First-principles data

Calculations on orthorhombic Sr₃Pd₄P₄ in Pmmm, no. 47 with r2SCAN yield a wavelength at the reflectance minimum of 550 nm and a R at the reflectance dip of 32 %.

With r2SCAN, we obtain for AuZn2Sn in Cm an Au 5d PDOS at E_F (states/eV/Au atom) of 0.073, a Zn 3d PDOS at E_F (states/eV/Zn atom) of 0.009, a Sn 5s PDOS at E_F (states/eV/Sn atom) of 0.050 and a Sn 5p PDOS at E_F (states/eV/Sn atom) of 0.53.